First-principles data

RPBE ΔSCF on r2SCAN+rVV10 geometries gives a surface Mo atom (bonded to H and 10 Mo; level with the adsorbate-free surface's top heavy atom; one of 2 alike) beside the adsorbed product of the step Ti(NMe2)3* → Ti(NMe2)2* + NMe2* (earlier: Ti(NMe2)4 dissociates at its bond to NMe2) on clean (110) surface of molybdenum (surface concentration Γ = 0.89 nm⁻²) (remark: its lab check passed, but had no case like this; the product may have lower forms) a Mo 3d5/2 BE (vs. EF, one-point calibration to experiment) of 227.58 eV and a Mo 3d5/2 chemical shift referenced to the substrate's own Mo 3d5/2 line of -0.32 eV.